When Au5Sr3 in Cmcm is calculated with r2SCAN, the mean atoms-in-molecules (AIM) basin volume for Sr is 19.7 Å^3 and the mean atoms-in-molecules (AIM) basin volume for Au is 30.3 Å^3.
When BiSn4In4 in I4/mmm is calculated with r2SCAN, the mean atoms-in-molecules (AIM) basin volume for In is 25.8 Å^3, the mean atoms-in-molecules (AIM) basin volume for Sn is 28.5 Å^3 and the mean atoms-in-molecules (AIM) basin volume for Bi is 30.9 Å^3.